DFT results

Crystal	System	Theory	Remark	E_seg,min (from a bulk Si substitutional site, negative if bound) [eV]
As substituting for Si at the Σ19 (331)[1-10] symmetric tilt grain boundary in diamond-cubic Si	q = 0, 1 solute atom per 0.97 nm²	DFT-r2SCAN	not checked against measurements; a carrier is delocalized, so it depends on the cell's size	-0.22